First-principles data

orthorhombic PbSiGe2 in Pmn21, (100) surface, 6.3 Å thick film
functional: PBE
remark: doubtful
average DOS within approximately ±0.2 eV of the Fermi level: 0.259 states/eV per atom

tetragonal Mn2B in I4/mcm, (101) surface, 8.0 Å thick film
functional: revPBE
remark: doubtful
average DOS within approximately ±0.2 eV of the Fermi level: 1.232 states/eV per atom

Cu2Co, (001) thin film, thickness ≈ 11 Å, Ru substituted for the outermost Cu
functional: BLYP
average DOS within approximately ±0.2 eV of the Fermi level: 1.039 states/eV per atom
highest spin magnetic moment among all atomic sites: 0.052 μ_B

rhombohedral PtTe in R-3m, two-dimensional crystal, 2 monolayers
functional: rev-vdW-DF2
average DOS within approximately ±0.2 eV of the Fermi level: 0.467 states/eV per atom

rhombohedral PdFe in R-3m, (10-10) surface, 4.6 Å thick film
functional: PBEsol
average DOS within approximately ±0.2 eV of the Fermi level: 0.774 states/eV per atom
spin polarisation in the vicinity of the Fermi level: -57.73 %
highest spin magnetic moment among all atomic sites: 2.934 μ_B

1T-RhTe2, (11-20) surface, 9.8 Å thick film
functional: PBEsol
average DOS within approximately ±0.2 eV of the Fermi level: 0.612 states/eV per atom

fcc Pt, (110) surface, 7.0 Å thick film
functional: PBEsol
average DOS within approximately ±0.2 eV of the Fermi level: 1.931 states/eV per atom

rhombohedral ZrTiNTe2 in R3m
functional: r²SCAN
average DOS within approximately ±0.2 eV of the Fermi level: 0.382 states/eV per atom

orthorhombic W2Si3Ge in Amm2, (010) surface, 6.9 Å thick film
functional: PBEsol
remark: doubtful
average DOS within approximately ±0.2 eV of the Fermi level: 0.652 states/eV per atom

cubic CdSe in Fm-3m
functional: LDA
remark: doubtful
average DOS within approximately ±0.2 eV of the Fermi level: 0.240 states/eV per atom

orthorhombic ZrHf2C3 in Immm, (001) surface, 14.6 Å thick film
functional: LDA
average DOS within approximately ±0.2 eV of the Fermi level: 0.308 states/eV per atom

full-Heusler Co2CrSi, (110) surface, 5.9 Å thick film
functional: PBEsol
average DOS within approximately ±0.2 eV of the Fermi level: 1.161 states/eV per atom
spin polarisation in the vicinity of the Fermi level: 51.14 %
highest spin magnetic moment among all atomic sites: 2.494 μ_B

monoclinic MoZrSe2Te2 in Pm, two-dimensional crystal, 1 layer thick
functional: rev-vdW-DF2
average DOS within approximately ±0.2 eV of the Fermi level: 0.493 states/eV per atom

tetragonal IrLaSi3 in I4mm, (100) surface, 4.3 Å thick film
functional: LDA
average DOS within approximately ±0.2 eV of the Fermi level: 0.642 states/eV per atom

rhombohedral AlAg in R-3m, (10-11) surface, 7.7 Å thick film
functional: PBE
remark: doubtful
average DOS within approximately ±0.2 eV of the Fermi level: 0.360 states/eV per atom

face-centered cubic Ag, (001) surface, 8.1 Å thick film
functional: PBE
average DOS within approximately ±0.2 eV of the Fermi level: 0.252 states/eV per atom